Simulation summary

kesterite ZnCu$_2$GeS$_4$ (I-4, #82) by r²SCAN → ΔH$_f$ -0.57 eV/atom
VCrCoCaSe$_6$ (C2/m, #12) by r²SCAN → ΔH$_f$ -0.96 eV/atom
K2BaTe2 (P-3m1) by r²SCAN+rVV10 → ΔH$_f$ -1.52 eV/atom
PtCu$_2$Si (P1, #1) by r²SCAN → ΔH$_f$ -0.26 eV/atom
Ag$_6$K$_6$BrF$_{23}$ (Fmm2, #42) by r²SCAN → ΔH$_f$ -1.87 eV/atom
tetragonal Cu$_3$YBa$_2$O$_6$ by r²SCAN → ΔH$_f$ -2.13 eV/atom
Mo$_8$Te$_3$ (C2/m, #12), spin-unpolarized by r²SCAN+rVV10 → ΔH$_f$ 0.06 eV/atom
Ag$_4$BaO$_3$ (P4/mmm, #123) by r²SCAN → ΔH$_f$ -0.85 eV/atom
Co$_2$B$_2$O$_3$Se$_3$ (P-3c1, #165) by r²SCAN+rVV10 → ΔH$_f$ -1.14 eV/atom
Cu$_3$YO$_6$ (C2/c, #15) by r²SCAN → ΔH$_f$ -1.42 eV/atom
WSnCoO$_6$ (P2/c, #13) by r²SCAN+U+rVV10 → ΔH$_f$ -1.96 eV/atom
Sc3O4 (C2/m) by r²SCAN → ΔH$_f$ -3.59 eV/atom
TiBaK$_2$S$_5$ (P2$_1$, #4) by rev-vdW-DF2 → ΔH$_f$ -1.48 eV/atom
In$_5$Ge$_3$ (P-4m2, #115) by r²SCAN → ΔH$_f$ 0.03 eV/atom
ReMo$_4$WC$_6$ (P-62m, #189) by r²SCAN → ΔH$_f$ -0.15 eV/atom
CoKCsH$_3$ (Pnnm, #58) by r²SCAN → ΔH$_f$ -0.02 eV/atom
bismuth iridium selenide Bi$_2$IrSe$_5$ (#12) by r²SCAN+rVV10 → ΔH$_f$ -0.34 eV/atom
Ga$_2$Se (P-3m1, #164) by r²SCAN+rVV10 → ΔH$_f$ -0.37 eV/atom
Co$_2$TaAs$_3$ (Cmcm, #63) by r²SCAN+rVV10 → ΔH$_f$ -0.07 eV/atom
CuAg$_2$PO$_4$ (P2$_1$/m, #11) by r²SCAN+rVV10 → ΔH$_f$ -1.26 eV/atom
Zr$_2$CuN$_3$ (P6$_3$/mcm, #193) by r²SCAN → ΔH$_f$ -1.18 eV/atom
VSeF2 (I4/mmm) by r²SCAN+U+rVV10 → ΔH$_f$ -2.22 eV/atom
BeMg$_2$O$_3$ (Pmn2$_1$, #31) by r²SCAN → ΔH$_f$ -2.94 eV/atom
NbSc$_2$O$_5$ (P1, #1) by r²SCAN → ΔH$_f$ -3.39 eV/atom